r2SCAN gives tetragonal Zn4OTeS2 in #111 a ΔH_f of -0.87 eV per atom. AM05 predicts that TlInSeI6 in I-4 (remark: doubtful: it includes the strain energy of another functional's geometry) has a ΔH_f of -0.30 eV per atom. HSE06 predicts that orthorhombic Ru4Al3Ge in #47 has a ΔH_f of -0.77 eV per atom. HSE06 predicts that orthorhombic TaV2W2Mo in #38 has a ΔH_f of -0.08 eV per atom. r2SCAN+D3(BJ) predicts that tetragonal AuAlSe2 in #122 (remark: doubtful: it includes the strain energy of another functional's geometry) has a ΔH_f of -0.54 eV per atom. r2SCAN predicts that hexagonal Zr2W3N5 in #187 has a ΔH_f of -0.85 eV per atom. HSE06 gives rhombohedral Sc2InC in #166 a ΔH_f of -0.70 eV per atom. HSE06+D3(BJ) predicts that AlTe in R-3m (remark: doubtful: it includes the strain energy of another functional's geometry) has a ΔH_f of -0.38 eV per atom. PET-MAD-S 1.6 (machine-learned potential) predicts that PbC2Si5 in Cm (remark: doubtful: it relaxed to a cell whose proportions differ from the given one's by over 8%) has a ΔH_f of 0.45 eV per atom. PET-MAD-S 1.6 (machine-learned potential) gives PdPtH6 in R-3 a ΔH_f of 0.14 eV per atom. PET-OMat-S (machine-learned potential) predicts that tetragonal BeZnGe2N4 in #82 has a ΔH_f of -0.43 eV per atom. PBEsol predicts that Hg2SnSiP4 in I-4 has a ΔH_f of -0.05 eV per atom. HSE06 predicts that tetragonal LiCd2GaO4 in #121 has a ΔH_f of -1.52 eV per atom. r2SCAN+D4 predicts that orthorhombic ordered Ga0.25Al0.75P0.75As0.25 in #25 has a ΔH_f of -0.64 eV per atom. PBEsol gives hexagonal HfPtZn4 in #191 a ΔH_f of -0.38 eV per atom. r2SCAN+D3(BJ) predicts that monoclinic ordered GaTeBr0.5I0.5 in #8 has a ΔH_f of -0.66 eV per atom. PBEsol gives HfNi6Ga in P4/mmm a ΔH_f of -0.43 eV per atom. r2SCAN+SOC predicts that monoclinic Y4GaPS2 in #10 has a ΔH_f of -1.81 eV per atom. PBEsol predicts that trigonal MgCd4ZnTe6 in #156 has a ΔH_f of -0.44 eV per atom. HSE06 predicts that BeMgZn2Te4 in P-42m has a ΔH_f of -0.65 eV per atom. PBEsol predicts that trigonal LiSrCuCl6 in #149 has a ΔH_f of -1.38 eV per atom. optB86b-vdW predicts that MgZrCuAg in F-43m has a ΔH_f of -0.15 eV per atom. r2SCAN+SOC predicts that tetragonal Mg2ScZn in #99 has a ΔH_f of -0.15 eV per atom. HSE06 predicts that tetragonal Li2TlAsO4 in #121 has a ΔH_f of -1.58 eV per atom. PBEsol gives cubic TaCu3 in #225 a ΔH_f of 0.10 eV per atom. r2SCAN+rVV10 gives SrPb3O4 in Pm a ΔH_f of -1.70 eV per atom. LDA gives trigonal MoVS2Se2 in #156 a ΔH_f of -0.92 eV per atom. WC predicts that rhombohedral K3RbBeAs2 in #160 (remark: doubtful: it includes the strain energy of another functional's geometry) has a ΔH_f of -0.39 eV per atom. PET-OMAD-S (machine-learned potential) predicts that tetragonal CsZnAs in #129 has a ΔH_f of -0.43 eV per atom. r2SCAN predicts that orthorhombic Ti3Mo3Al2 in #25 has a ΔH_f of -0.25 eV per atom. PET-OMAD-S+D3(BJ) (machine-learned potential) predicts that trigonal BeZnTe2 in #156 has a ΔH_f of -0.27 eV per atom. PET-MAD-S 1.6 (machine-learned potential) predicts that MgHgSe2 in P3m1 has a ΔH_f of -0.86 eV per atom.